First-principles data

According to PBEsol, the band of the N-H stretch of hydrogen-bonded NH bonded to two Si (one mode per cell) at the reacting site after the step N-H* + Si(nPr)(OMe)3 → N-Si(nPr)(OMe)2* + MeOH on β-Si3N4(0001) with 6.0 NH2 and 6.0 NH per nm² (1.5 nm² cell) (remark: such values missed their lab check in r2SCAN+rVV10; the product may have lower forms) has a harmonic wavenumber of 3075 cm-1.
At the LDA level, a bilayer of H-WSeTe (Se-W-Te from the bottom) in AbA AcA stacking (site order: bottom to top, uppercase = anion) (remark: not checked against measurements) shows an energy relative to AbA BaB stacking of 88.37 meV per unit cell, an interlayer spacing between the facing atomic planes of 3.917 Å and an electrostatic potential step (vacuum above minus below) of 1267.9 mV.
According to r2SCAN on HSE06 geometries, aluminum incorporated on the zirconium sublattice complexed with chlorine incorporated on the oxygen sublattice in m-ZrO<sub>2</sub> (charge +1, spin 1/2, on the O site with 3 Zr at a mean 2.09 Å, about C1 symmetry, nucleus: Zr with 7 O at 2.01 to 2.41 Å, 2.17 Å from the atom with the most spin) (remark: this charge is never the stable one; the isotropic part is numerically unsure by about 3 MHz; the isotropic part lacks core polarization; in a test radical the isotropic part was over 25% off the all-electron value) has an isotropic ⁹¹Zr hyperfine coupling a of 10.9 MHz.
According to rev-vdW-DF2, the band of the symmetric Si-C stretch of CH3 bonded to Si (mixed with the symmetric Si-O stretch of O bonded to two Si; one mode per cell) at the reacting site after the step O-H* + SiMe3(NMe2) → O-SiMe3* + HNMe2 on Si(100)-(2×1), with one OH and one H on each dimer, and every OH on the same side of the row (1.2 nm² cell) (remark: the product may have lower forms) has a mean length of the stretching bonds of 1.872 Å.
At the BEEF-vdW + harmonic transition-state theory on rescaled rev-vdW-DF2 geometries and vibrations level, outward migration of H at the δ-Ni<sub>2</sub>Si(100) surface with Ni termination (axes b < a < c, the most weakly bound atom of an adsorbed layer of 9.6 H atoms/nm² (5 per cell), with the others left on the surface, from its most stable site up to 2.15 Å deep to that on the surface, no tunneling) (remark: not checked against measurements) shows a log10 of the rate constant in s⁻¹ (200 °C) of 9.2, a log10 of the rate constant in s⁻¹ (300 °C) of 9.9 and a log10 of the rate constant in s⁻¹ (400 °C) of 10.4.
At the HSE06 ΔSCF on r2SCAN+rVV10 geometries level, an O atom (in C2H7OSn; bonded to H and Sn, and to Zn of the surface; donating an H bond to O) of the adsorbed product of the step O-SnMe3* + H2O → O-SnMe2(OH)* + CH4 (earlier: SnMe4 binds at O-H and loses Me as CH4) on hydroxylated (0001) surface of wurtzite ZnO with 5.6 bridging OH groups per nm² (surface concentration Γ = 0.92 nm⁻²) (remark: not checked against measurements; the slab has an unscreened polarization field; the product may have lower forms) shows a core-level O 1s binding-energy shift (relative to O bonded to 2 H in gaseous H2O) of -5.46 eV.
At the r2SCAN ΔSCF on r2SCAN+rVV10 geometries level, a C atom (in C14H18Ru; bonded to H and 2 C, and to Ru of the surface; C-C 1.44 Å, C-surface Ru 2.26 Å; one of 2 alike) of reacted Ru(EtCp)2 (rearranged) on adsorbate-free Ru(0001) (surface concentration Γ = 0.99 nm⁻²) (remark: not checked against measurements; other products may be lower) shows a core-level C 1s binding-energy shift (relative to C bonded to H, 2 C and Ru in gaseous Ru(EtCp)2, a mean over 8 such atoms, after adding the adsorbate-free surface's work function) of -0.63 eV, an initial-state part of the C 1s shift (relative to C bonded to H, 2 C and Ru in gaseous Ru(EtCp)2, a mean over 8 such atoms, after adding the adsorbate-free surface's work function) of 1.71 eV and a final-state (screening) part of the C 1s shift (relative to C bonded to H, 2 C and Ru in gaseous Ru(EtCp)2, a mean over 8 such atoms, after adding the adsorbate-free surface's work function) of -2.34 eV.
According to PBEsol ΔSCF on r2SCAN geometries, beryllium incorporated on the gallium sublattice complexed with scandium incorporated on the gallium sublattice in wurtzite GaN (charge -1, atom: Sc with 4 N at 2.04 to 2.11 Å, part of the defect) (remark: such values missed their lab check, which had only other elements) has a core-level Sc 2p binding-energy shift (relative to Sc on Ga's site at charge 0) of -0.43 eV.
According to LAK on r2SCAN geometries, an In atom (bonded to 6 O; to 5 O without the defect; 2.85 Å from the defect) at interstitial H (charge +1; as a hydroxyl; nearest metals Zn at 2.3 Å, Zn at 2.5 Å, In at 2.6 Å, In at 2.8 Å and In at 2.8 Å) in non-crystalline In–Ga–Zn oxide with [In]:[Ga]:[Zn] = 3:1:1 (remark: such values missed their lab check, which had only other elements; a learned potential made the glass; includes a lasting rearrangement of the glass) has a quadrupole coupling C_Q of ¹¹⁵In of 233 MHz.
At the HSE06 level, lithium incorporated on the aluminum sublattice complexed with oxygen incorporated on the nitrogen sublattice in wurtzite AlN in #186 (charge 0, spin 1/2, about Cs symmetry, nucleus: Al with 4 N at 1.87 to 1.89 Å, 1.89 Å from the atom with the most spin) (remark: the isotropic part lacks core polarization) shows an isotropic ²⁷Al hyperfine coupling a of -26.7 MHz and an axial ²⁷Al hyperfine coupling b (A∥ = a + 2b) of 1.28 MHz.
According to PBEsol on r2SCAN+rVV10 geometries, a short-circuited IrO<sub>2</sub>(100)/Hf<sub>0.5</sub>Zr<sub>0.5</sub>O<sub>2</sub>(001)/IrO<sub>2</sub>(100) capacitor with a polar Pca2_1 film and O-terminated electrodes (8 cation planes thick, ordered alloy, rutile IrO2 strained to fit the film, abrupt single-domain model, polarization counted from cubic fluorite, with 1 O removed for each outermost cation at its top interface, polarized away from the top interface) (remark: not checked against measurements; an electrode reconstructed) has an out-of-plane electric field in the film (negative if it opposes the polarization) of -4.9 MV/cm.
According to LC-ωPBE-D3(BJ)/SMD//B3LYP-D4, the wet-etch step in which aqueous HF<sub>2</sub>⁻ with NH<sub>4</sub>⁺ cleaves the Ge-Ge bond of Ge(GeH<sub>3</sub>)<sub>3</sub>-GeH<sub>3</sub> (cluster model of Ge) (1 M pre-complexed etchant, +3 explicit H2O, direct reaction, no adduct formed) (remark: this method missed its lab check; the change with temperature is unreliable; ωB97M-V's barriers for Ge and SiGe are far above those from measured etch rates) has a log10 of the Eyring rate per bond in s⁻¹ (80 °C, 1 mol/L of preassociated etchant) of -15.8.
According to HISS, lithium incorporated on the zinc sublattice complexed with tin incorporated on the indium sublattice in InGaZnO<sub>4</sub> in #10 (with an ordered cation distribution, In sublattice site surrounded by 6 O at 2.19 Å on average, net spin moment 1 μB when the charge is +1 and 0 μB when it is 0, in a metastable geometry when it is +1) (remark: the pair isn't bound at some charges) has a mass-weighted displacement ΔQ between the charge states (+1/0) of 3.01 amu^½ Å and a largest displacement of an atom between the charge states (+1/0) of 0.16 Å.
At the transition-state theory with Eckart tunneling on r2SCAN-D4//ωB97X-D3(BJ) level, the addition reaction MoO<sub>2</sub>(acac)2 + HCHO → Mo(HCOO)(acac)2(OH) in the gas phase (acac: acetylacetonate) (remark: not checked against measurements; needs a change of spin, so may be far slower; may be far slower at low pressure; a path in another spin may be far faster) shows a log10 of the rate constant in cm³ molecule⁻¹ s⁻¹ (100 °C, triplet path, high-pressure limit) of -42.9, a log10 of the rate constant in cm³ molecule⁻¹ s⁻¹ (200 °C, triplet path, high-pressure limit) of -36.7, a log10 of the rate constant in cm³ molecule⁻¹ s⁻¹ (300 °C, triplet path, high-pressure limit) of -32.7 and a log10 of the rate constant in cm³ molecule⁻¹ s⁻¹ (400 °C, triplet path, high-pressure limit) of -29.8.
At the r2SCAN ΔSCF level, an In atom (with a share of the trapped electrons; neighbours O at 2.16, 2.20, 2.24, 2.32 and 2.55 Å; nearest metal In at 2.94 Å; 1.67 Å from the defect) at an O vacancy with one H 2.4 Å away (charge -1; as H on metal; the missing O was bonded to 1 In, 1 Ga and 2 Zn; the metals nearest to the vacant site are In at 1.7 Å, In at 1.9 Å, Ga at 2.5 Å, In at 2.5 Å and In at 3.4 Å) in non-crystalline In–Ga–Zn oxide with [In]:[Ga]:[Zn] = 3:2:1 (remark: not checked against measurements; a learned potential made the glass; it may ionize in a larger cell; metals trap two of the electrons, and in HSE06 such forms are almost never as stable as charge +1; without the cell's charged background, about 0.2 eV higher per unit of positive charge) shows a core-level In 3d binding-energy shift (relative to its element's mean in the defect-free film) of -0.15 eV.
At the RPBE on r2SCAN geometries level, substitutional nickel in Ti in #194 (remark: not checked against measurements) shows a solution energy (against bulk Ni) of -0.08 eV.
At the DD-r2SCAN level, C migration by the vacancy mechanism in θ-Al2O3 in C2/m (path: the lowest for long-range travel along one line, on O's site, paired with a vacancy of O, charge -2) (remark: not checked against measurements) shows a migration barrier of 4.07 eV.
According to LAK on r2SCAN geometries, an O atom (bonded to 2 In and 2 Zn at 1.97 to 2.34 Å) in amorphous In-Zn-O with In:Zn = 1:3 (defect-free, melt-quenched sample 5) (remark: such values missed their lab check; a learned potential made the glass) has a quadrupole coupling C_Q of ¹⁷O of -1.87 MHz.
According to optB88-vdW//rev-vdW-DF2, the reaction TaBr* → Ta* + Br* on Al-terminated Al3Ta(110) precovered with 6.5 Al per nm² (1.4 nm² cell) (remark: the same calculation in rev-vdW-DF2 missed its lab check on clean surfaces' barriers; an adsorbed state may be short-lived; the barrier may be too high, as the path starts above the reactants' lowest state; the surface itself rearranges) has a reverse activation barrier from the separately adsorbed products of 0.22 eV.
According to ωB97M-V/SMD//B3LYP-D4, the silicon nitride wet-etch step in which H2O cleaves the Si-N bond of the model cluster SiF<sub>3</sub>-N(SiH<sub>3</sub>)<sub>2</sub> in aqueous solution (in neat water with 4 additional explicit waters, associative route) (remark: this method missed its lab check; ωB97M-V's Si-N barriers are far below those from measured etch rates) has a Gibbs energy barrier at 25 °C (largest rise from the reactants or any minimum reached first) of 31.8 kJ/mol and a log10 of the Eyring rate per bond in s⁻¹ (25 °C, in pure water) of 7.2.
According to PBEsol, the band of the bend of OH bonded to Si (mixed with the Si-O stretch of OH bonded to Si; motion of the slab's own bonds; the higher in wavenumber of 2 such; one mode per cell) at the reacting site before the step O-MoOCl3* + H → O-MoOCl2* + HCl (earlier: MoOCl4 binds at O-H and loses Cl as HCl) on (101)-oriented alpha-cristobalite SiO<sub>2</sub> with 4.9 Q3 Si-OH surface sites per nm² (1.6 nm² per periodic cell) (remark: not checked against measurements) has an infrared intensity (per cell, field normal to the surface) of 38 km/mol.
At the r2SCAN level, a Ga atom (bonded to 4 O; 3.77 Å from the defect) at interstitial H (charge +1; as a hydroxyl; nearest metals Ga at 2.4 Å, Ga at 2.5 Å, Ga at 2.7 Å, Ga at 3.0 Å and Ga at 3.5 Å) in amorphous Ga<sub>2</sub>O<sub>3</sub> (remark: not checked against measurements; a learned potential made the glass; includes a lasting rearrangement of the glass; without the cell's charged background, about 0.2 eV higher per unit of positive charge; with the core hole its sign may differ) shows an initial-state Ga 1s binding-energy shift (relative to its element's mean in the defect-free film) of -0.30 eV and an initial-state Ga 1s binding-energy shift (relative to the same atom without the defect) of 0.10 eV.
According to rev-vdW-DF2, an acac adlayer on the Al-terminated (10-11) surface of Ni<sub>2</sub>Al<sub>3</sub> (1.93 nm² cell, acac: acetylacetonate) (remark: not checked against measurements; at best metastable in rev-vdW-DF2; a forced packing, past saturation) has a mean formation energy per adsorbate (4.1 per nm², against CH4(g), H2O(g) and H2(g)) of 3.39 eV.
At the dielectric-dependent range-separated hybrid r2SCAN level, substitutional vanadium at the Mo site with an adjacent H adatom in free-standing monolayer 2H-MoTe<sub>2</sub> (remark: the same atoms are lower as another defect; its spin or shape changed in this method; a charge is only barely stable; such values missed their lab check) shows a transition level above valence band (+1/0) of 0.12 eV, a transition level below conduction band (+1/0) of 1.78 eV and a transition level relative to the vacuum level (+1/0) of -5.28 eV.
According to r2SCAN, a C dangling bond (backed by three Si) near the interface of SiO2 on the polar faces of 4H-SiC (model 4) (0.7 Å into the 4H-SiC from interface 2, the C face, (000-1), of 4H-SiC against SiO2, total charge 0, reaction: C• + H2 → C-H + H) (remark: one path at one site in one model; only H's modes are counted; the same calculation in HSE06 missed its lab check) has a zero-point correction to the forward barrier (with hydrogen) of -0.096 eV, a zero-point correction to the forward barrier (with deuterium) of -0.068 eV, a zero-point correction to the reverse barrier (with hydrogen) of -0.073 eV, a zero-point correction to the reverse barrier (with deuterium) of -0.052 eV, a zero-point correction to the reaction energy (with hydrogen) of -0.022 eV and a zero-point correction to the reaction energy (with deuterium) of -0.016 eV.
At the HSE06 on r2SCAN geometries level, Si_C at a 90° C-core Shockley partial on the (0001) basal plane of SiC in #186 (4H polytype, Burgers vector 1/3⟨1-100⟩, line along ⟨11-20⟩, glide plane (0001), core structure: glide set, with the single-period reconstruction, one defect per 12.3 Å of line) (remark: the same calculation in r2SCAN missed its lab check in Si; the clean core has a lower form, which was corrected for) shows a binding energy to the dislocation (positive if they attract, charge 0) of 2.41 eV and a binding energy to the dislocation (positive if they attract, charge +1) of 2.96 eV.
At the r2SCAN level, sodium at an interstitial site in rhombohedral BaTiO<sub>3</sub> shows a Bader charge of the Na atom (defect charge +1) of 0.81 e.
According to PBEsol, P42/nmc tetragonal Hf<sub>0.5</sub>Zr<sub>0.5</sub>O<sub>2</sub> containing 6.25% tin on the metal sites (Hf<sub>15</sub>Zr<sub>15</sub>Sn<sub>2</sub>O<sub>64</sub> SQS supercell, one configuration, matched to the polar phase's (111) plane at +2% biaxial strain, own lowest-energy orientation) (remark: not checked against measurements; the tetragonal cell is distorted, and is tetragonal only on average) has a mean optical permittivity of 5.26.
At the HSE06 level, lutetium incorporated on the hafnium sublattice complexed with tungsten incorporated on the hafnium sublattice in baddeleyite-type HfO<sub>2</sub> (energetically preferred configuration in each charge state) (remark: not checked against measurements) shows a lowest principal value of the elastic dipole (positive if it expands the crystal) (charge +1, Fermi level at the valence band top) of -2.8 eV, a middle principal value of the elastic dipole (positive if it expands the crystal) (charge +1, Fermi level at the valence band top) of -0.6 eV and a highest principal value of the elastic dipole (positive if it expands the crystal) (charge +1, Fermi level at the valence band top) of 2.2 eV.
According to ωB97M-V/SMD//B3LYP-D4 with no outer waters, [ScBr(H<sub>2</sub>O)<sub>5</sub>]2+ in water (singlet state, octahedral geometry) has a HOMO energy of -10.120 eV, a LUMO energy (may be a diffuse state) of 0.271 eV, a continuum solvation energy of -967.6 kJ/mol and a dipole moment (about the center of mass) of 20.02 D.
At the r2SCAN+rVV10 level, a free-standing (0001) film of hexagonal La<sub>2</sub>O<sub>3</sub>, space group P-3m1, 6 cation layers thick (indexed on a 3.9 × 3.9 × 6.1 Å cell, 2×2 cell, bare, doped with 1 Hf for La and 1 N for O per 53 Å² cell, dopants in the middle layers) (remark: not checked against measurements) shows a mean change on doping in the bond vectors of cation layer 1 (counted from the surface, mean of both faces) of 0.08 Å, a mean change on doping in the bond vectors of cation layer 2 (counted from the surface, mean of both faces) of 0.10 Å and a mean change on doping in the bond vectors of cation layer 3 (counted from the surface, mean of both faces) of 0.20 Å.
According to HSE06, the O interstitial near the amorphous Al<sub>2</sub>O<sub>3</sub>/bixbyite In<sub>2</sub>O<sub>3</sub>(001) interface (interface 2, 2.7 Å into a-Al<sub>2</sub>O<sub>3</sub>, bonds to 1 Al + 1 In + 1 O (q = +2) and to 2 Al + 2 In (q = -2)) (remark: one site in one model; a metastable level; includes a wider rearrangement of the stack; the defect moves or rebonds away from this site; not converged with the cell's size; its depth differs with its charge; this method missed its lab check; includes rebonding) has a vertical level above valence band of bixbyite In2O3 (charge -2 to -1) of 0.81 eV, a relaxation energy after the vertical transition (charge -2 to -1) of 1.77 eV and a mass-weighted displacement ΔQ between the charge states (-1/-2) of 24.6 amu^½ Å.